Task: estimate the r2SCAN meta-GGA result for an O atom (bonded to 2 In, 1 Ga and 1 Zn; 3.46 Å from the defect) at an O vacancy (charge 0; the missing O was bonded to 1 Ga and 3 Zn; nearest metals Ga at 1.6 Å, Zn at 1.8 Å, Zn at 1.8 Å, Zn at 3.1 Å and Ga at 3.4 Å) in a-InGaZnO4 obtained at a quenching rate of 3 K ps⁻¹ (remark: not checked against measurements; a learned potential made the glass; with the core hole its sign may differ).
Answer: ΔEB(O 1s, initial state) with respect to the pristine-film O average -0.15 eV and change in the atom's initial-state O 1s binding energy on introducing the defect 0.09 eV